DFT results

LDA gives In2Se2BrI (space group Cm, #8) (remark: doubtful: it relaxed to a cell whose proportions differ from the given one's by over 8%) a lowest optical phonon at the zone centre (negative if imaginary) of 26.66 cm⁻¹. PBEsol gives ScInAl2N4 (space group P-4m2) a hole mass (harmonic mean over directions) of 0.995 m_e, a shear modulus (Hill average) of 67.58 GPa, a Young's modulus (Hill average) of 178.8 GPa, an elastic constant C11 of 298.7 GPa and an elastic constant C12 of 64.52 GPa. N12 predicts that Be2Cu (space group Fd-3m) has a volume of 9 Å³ per atom. PBEsol predicts that MnFe2Al3 (space group Cmmm) has a longitudinal speed of sound in a polycrystal of 6.694 km/s, a transverse speed of sound in a polycrystal of 3.727 km/s and an elastic Debye temperature of 533.9 K. BLYP predicts that PoAlGaTe4 (space group I-4, #82) has a mean electron effective mass of 0.24 electron masses. BEEF-vdW predicts that GeSi8C (space group R3m, #160) has a computed band gap of 0.0 eV. PET-OMat-S (machine-learned potential) predicts that Ni3Au3Pd2 (space group C222, #21) has a formation energy of 0.0 eV per atom. EAM (force field) predicts that L12 TiPt3 (space group Pm-3m) (+2% uniaxial strain along [111]) has a lowest optical phonon at the zone centre (negative if imaginary) of 86.17 cm⁻¹. HSE06 predicts that FePtCu2 (space group P4mm, #99) (remark: without LO-TO splitting) has a highest zone-center phonon frequency of 242 cm⁻¹. r2SCAN gives PbHgTe2 (space group Pmn21) (at 1 GPa) a density of 8.372 g/cm³, a mean distance to the nearest neighbour of 2.917 Å and a mean distance from the Pb site to its 4 nearest neighbours of 3.173 Å. r2SCAN+D3(BJ)-ATM gives LaHfNbO6 (space group P-31c) (-1% biaxial strain in the (0001) plane) a computed band gap of 4.3 eV. PBEsol predicts that TaCrC (space group P3m1, #156) ((11-20) biaxial strain, ε = +1.5%) has a computed band gap of 0.0 eV. r2SCAN gives ordered BaTe0.75Se0.25 (space group Pm-3m, #221) (remark: without LO-TO splitting) a highest zone-center phonon frequency of 110 cm⁻¹. r2SCAN gives ordered Sn0.5Ge0.5 (space group R-3m, #166) (pressure: 0.5 GPa) a volume of 29 Å³ per atom. SOGGA11 gives TiCu2 (space group Fd-3m) a formation energy of 0.0 eV per atom. Stillinger-Weber (force field) predicts that ordered Cd0.6Hg0.4Se (space group I-4m2, #119) ([100] axis strained uniaxially by -2%) (remark: without LO-TO splitting) has a highest zone-center phonon frequency of 257 cm⁻¹. PBEsol gives defect chalcopyrite zinc aluminum telluride an energy relative to the P-42m structure of -5.82 meV/atom. HSE06 predicts that half-Heusler TiNiGe has a computed smallest direct gap of 1.833 eV. r2SCAN+SOC gives HfNbSn (space group I4/mmm, #139) a formation energy of -0.4 eV per atom. HSE06 predicts that PbZn5S4Te2 (space group Cm, #8) (at the lattice parameters of HgZn5S4Te2) has a mean distance to the nearest neighbour of 2.412 Å and a mean distance from the Pb site to its 4 nearest neighbours of 2.757 Å. DD-r2SCANH predicts that calcium titanium trioxide (space group R-3, #148) has a computed band gap of 6.3 eV. As measured, CaTiO3 (perovskite, Pnma) has a band gap of 3.56 eV. WC predicts that V3W5 (space group Im-3m, #229) ((110) biaxial strain, ε = +1.5%) has a density of states within about 0.2 eV of the Fermi level of 0.574 states/eV per atom. r2SCAN+SOC gives TaRu3 (space group I4/mmm, #139) a density of states within about 0.2 eV of the Fermi level of 0.984 states/eV per atom and a mean Fermi velocity of 4.570 10⁵ m/s. MACE-MPA-0 (machine-learned potential) predicts that HfFe4Au (space group F-43m, #216) has a volume of 14 Å³ per atom. OFR2 predicts that KBaSc2O6 (space group P4/mmm, #123) has a volume of 14 Å³ per atom. PBEsol+DMFT gives Sr2TiNbO6 (space group I4/m, #87) (uniaxial [110] strain of +3%, laterally clamped) a largest lasting moment of a d shell in the paramagnet of 0.163 μB, a largest instantaneous moment of a d shell of 1.432 μB and a mass enhancement of the quasiparticles of 1.253. HSE06 predicts that Al3As2Sb (space group I-4m2, #119) ((110) biaxial strain, ε = +0.75%) has a computed band gap of 1.7 eV. r2SCAN predicts that MAX-phase Ta2GaC has a lowest optical phonon at the zone centre (negative if imaginary) of 63.79 cm⁻¹. PET-MAD-S 1.6 (machine-learned potential) gives TiZrSn2As2 (space group P4mm) (on the lattice of TiZrSn2Sb2) a lowest optical phonon at the zone centre (negative if imaginary) of -32.32 cm⁻¹. rVV10 gives ZrWS4 (space group P-6m2) (remark: without LO-TO splitting) a highest zone-center phonon frequency of 392 cm⁻¹. rSCAN predicts that tau-MnAl (space group P4/mmm) has a density of states within about 0.2 eV of the Fermi level of 0.507 states/eV per atom, a mean Fermi velocity of 5.305 10⁵ m/s, a spin polarisation near the Fermi level of -45.01 % and a largest spin moment on one atom of 2.713 μB. When MnAl (τ, P4/mmm) is measured, the ordered moment is 1.94 μB (for Mn). DD-r2SCANH gives zirconium disulphide (space group P63mc, #186) ([0001] axis strained uniaxially by +3.6%) a computed smallest direct gap of 2.674 eV.